Calculated properties

| Formula | System | Method | Electronic density of states near the Fermi level (within about 0.2 eV) [states/eV per atom] | Strain energy per atom [meV per atom] | Average in-plane stress (tensile positive) [N/m] |
|---|---|---|---|---|---|
| NbS₂ | 2D form, biaxially strained in plane by +3% | PBE | 0.986 | 26.47 | 3.911 |